Q: What does r2SCAN + Landauer transport give for Sc on the Al site at the Σ5 (310)[001] symmetric tilt grain boundary of L1_2 Al3Sc (1.89 solutes per nm² of boundary) (remark: this method missed its lab check on pure metals' clean boundaries; may not be converged)?
A: The additional specific resistance due to the solute is 0.19 fΩ m², the resistance-area product is 1.98 fΩ m², the average probability of electron reflection is 53.4 % and the Landauer conductance per unit area is 0.2696 ×10¹⁵ S/m².

Task: estimate the DD-RSH-CAM result for a Cd atom occupying a Hf lattice site in monoclinic hafnium oxide.
Answer: nearest-neighbor Cd-O distance (charge state -2) 2.16 Å and displacement of Cd from the lattice site in charge state -2 0.07 Å

Task: estimate the r2SCAN+rVV10 result for a pseudomorphic Pt overlayer on Ir(110) (1 ML thick).
Answer: WF 5.34 eV, minimum first-layer–substrate Ir distance 2.68 Å, average Bader charge of the first-layer atoms -0.15 e, magnitude of the Hirshfeld spin moment per top-layer atom 0.02 Bohr magnetons and top-layer ε_d relative to E_F -2.58 eV

Q: What does LAK on r2SCAN geometries give for an O atom (bonded to 2 Ga and 1 Zn; 3.42 Å from the defect) at an O vacancy (charge 0; the missing O was bonded to 1 Ga and 3 Zn; nearest metals Zn at 1.5 Å, Zn at 1.6 Å, Zn at 1.9 Å, Ga at 2.6 Å and Zn at 3.1 Å) in amorphous In-Ga-Zn oxide (In:Ga:Zn = 1:3:6) (remark: such values missed their lab check; a learned potential made the glass; includes a lasting rearrangement of the glass)?
A: The oxygen-17 quadrupolar coupling C_Q is -4.34 MHz.

Q: What does ωB97X-D3(BJ) give for the transition state of the gas-phase ligand metathesis of SiCl(CH3)3 with AlH3 yielding SiHCl(CH3)2 and AlH2(CH3) (reaction path with spin multiplicity 1)?
A: The modulus of the imaginary frequency ω‡ is 262 cm⁻¹, the Si–Al distance for the extra bond between the two reactants is 2.65 Å, the Si-Al MBO (additional reactant–reactant bond) is 0.30 and the Hirshfeld group charge Q of the atoms originating from the first reactant is 0.06 e.

Q: What does HISS give for an interstitial H atom neighboring an As atom occupying a Si lattice site in quartz (silica) (#154) (M_tot = 1 μ_B at q = -1, M_tot = 0 μ_B at q = -2, metastable state at q = -1) (remark: one charge is never the lowest (negative U); the pair isn't bound at some charges; this method missed its lab check)?
A: The transition level ε(−/2−) measured from the VBM is 7.13 eV and the transition level ε(−/2−) measured down from the CBM is 1.84 eV.

Task: estimate the ωB97M-V/SMD//B3LYP-D4 result for the aqueous cleavage of the Si-C bond of Si(CH3)2(OH)-CH3 (a cluster model of a low-k organosilicate) by HF2⁻ (3 further explicit waters, etchant at 1 mol/L, direct path with no adduct) (remark: this method missed its lab check; B3LYP-D4 and ωB97M-V disagree, so the saddle may be misplaced).
Answer: gas-phase electronic term ΔE‡_gas of the Gibbs energy of activation at 25 °C 54.8 kJ/mol, ΔΔG‡_solv (continuum model, 25 °C) 51.5 kJ/mol, ZPE part of the Gibbs barrier (25 °C) 2.5 kJ/mol, thermal enthalpy component of the free energy barrier at 25 °C 1.7 kJ/mol and −TΔS‡ at 25 °C 49.0 kJ/mol

Q: What does r2SCAN+rVV10 give for a free-standing (001) film of 6 cation layers cut from polar orthorhombic (Pca21) Hf0.5Zr0.5O2 (polar axis c, Hf and Zr in alternate planes, at -3% biaxial strain, with 1 × (OH⁻ added on the positive face and H⁺ added on the negative face) per 25 Å² cell) (remark: not checked against measurements)?
A: The effective coordination number (ECN) in cation layer 1, counting from the positively polarised face is 5.6, the effective coordination number (ECN) in cation layer 2, counting from the positively polarised face is 6.7, the effective coordination number (ECN) in cation layer 3, counting from the positively polarised face is 6.8, the effective coordination number (ECN) in cation layer 4, counting from the positively polarised face is 6.8, the effective coordination number (ECN) in cation layer 5, counting from the positively polarised face is 6.6 and the effective coordination number (ECN) in cation layer 6, counting from the positively polarised face is 5.8.

Task: estimate the HSE06 (partly with r2SCAN force constants) + T-matrix and Boltzmann transport result for an Al atom occupying a Ga lattice site in gallium phosphide (charge-neutral) (remark: the same calculation in r2SCAN missed its lab check).
Answer: κ_ph (T = 300 K, n_def = 1 × 10¹⁷ cm⁻³) 114 W/m-K, lattice thermal conductivity at room temperature for a defect concentration of 1 × 10¹⁸ cm⁻³ 113 W/m-K, κ_lat(300 K) at a defect concentration of 1×10¹⁹ cm⁻³ 109 W/m-K, phononic thermal conductivity at room temperature with 1 × 10²⁰ defects per cubic centimeter 83.2 W/m-K and lattice thermal conductivity at room temperature for a defect concentration of 1 × 10²¹ cm⁻³ 36.8 W/m-K

Q: What does r²SCAN give for an O atom (bonded to 1 In and 3 Zn; 2.98 Å from the defect) at an O vacancy holding two H (charge +2; as one H on metal and a hydroxyl; the missing O was bonded to 4 Zn; nearest metals Zn at 2.0 Å, Zn at 2.3 Å, Zn at 2.3 Å, Zn at 2.3 Å and Zn at 3.5 Å) in amorphous multicomponent oxide with In, Ga and Zn cations in a mole ratio of 1:1:4 (remark: not checked against measurements; a learned potential made the glass; without the cell's charged background, about 0.2 eV higher per unit of positive charge; with the core hole its sign may differ)?
A: The O 1s binding energy shift without final-state effects, relative to the O average in the defect-free film is 0.28 eV and the initial-state oxygen 1s core-electron binding energy minus that of the same atom without the defect is -0.18 eV.

Task: estimate the r2SCAN ΔSCF result for a W atom (bonded to 2 O at 2.13 to 2.17 Å, 1 Cl at 2.44 Å and 7 W at 2.62 to 3.27 Å; bonded to the added Cl; in the electrode's outer plane that the polarization points towards) at Cl on O's site (1.5 Å into the orthorhombic Hf0.5Zr0.5O2 from the electrode's outer plane that the polarization points towards) in a stack of W(001)/o-Hf0.5Zr0.5O2/W(001) capacitor with an excess of 6.0 O/nm² (remark: atoms' shifts narrowly missed their lab check; one small model of the interface; the stack has a lower, rebuilt form; includes a wider rearrangement of the stack).
Answer: W 4f core-level shift relative to the same atom in the defect-free structure -0.20 eV

Task: estimate the CCSD(T)//ωB97X-D3(BJ) result for dissociative ionization of gas-phase O2CH by electron impact to give CO2⁺ + H + 2e⁻ (parent molecule: the neutral radical of the formato ligand) (remark: not checked against measurements).
Answer: thermochemical threshold E_th(0 K) 13.10 eV

Q: What does B2GP-PLYP-D3(BJ)//ωB97X-D3(BJ) give for gas-phase dissociative attachment (e + FeF(CO)3 → CO + FeF(CO)2⁻) (remark: not checked against measurements; a ground state's spin is unsure; spin-contaminated)?
A: The thermochemical threshold E_th(0 K) is -0.69 eV.

Task: estimate the r2SCAN+rVV10 result for a pseudomorphic Os film on the bare Ti-terminated TiN(111) surface (1 ML thick) (remark: the slab's magnetism may be an artefact).
Answer: WF 4.50 eV, minimum first-layer–substrate Ti distance 2.53 Å, average Bader charge of the first-layer atoms -0.79 e, magnitude of the Hirshfeld spin moment per top-layer atom 0.00 Bohr magnetons and top-layer ε_d relative to E_F -0.97 eV

Q: What does rev-vdW-DF2//r2SCAN+rVV10 give for WCl5 adsorbed on a full inhibitor layer of (dimethylamino)trimethylsilane (bound by SiMe3(NMe2) → SiC5H14N* + ½ H2; 2.0 per nm²) on bare tungsten(110) (slab cell with a surface area of 1.48 nm²) (remark: not checked against measurements; the inhibitors move aside, over an unknown barrier)?
A: The molecular adsorption energy, E(surface + molecule) − E(surface) − E(molecule) is -4.65 eV.

Q: What does rev-vdW-DF2 give for SiHI2 adspecies on the Si termination of tetragonal MoSi2(112) (remark: this method missed its lab check; some starts fell apart, so it may be short-lived)?
A: The ΔE_f (vs. HI(g), SiH4(g), H2(g)) is -2.67 eV.